Computed values

| Crystal | System | Method | Remark | Thermodynamic transition level ε(-1/-2) relative to the valence band maximum of amorphous InGaZnO4 [eV] |
|---|---|---|---|---|
| N_O-F complex near the a-SiO2/a-InGaZnO4 interface | 1.3 Å deep in a-InGaZnO4, measured from interface 1 | HISS | one site in one model; a metastable level in HSE06; the glass itself may hold the carrier; its depth differs with its charge; the same calculation in HSE06 missed its lab check | 3.07 |